{"formula": "bare Si0.5Ge0.5(100), with buckled dimers (p(2×2))", "case": "recoil ejection of Si from the surface, kick 25° from the outward normal at a random open azimuth to the Si atom, which has 3 Si-Ge bonds to the surface and lies 0.88 Å below the highest atom, 1.22 nm² cell at 0 K, one trajectory after a recoil of 6.818 eV", "xc": "r2SCAN molecular dynamics", "elevation of Si relative to its starting height at an elapsed time of 93.01 fs [Å]": 3.56, "elevation of Si relative to its starting height at an elapsed time of 118.68 fs [Å]": 4.03}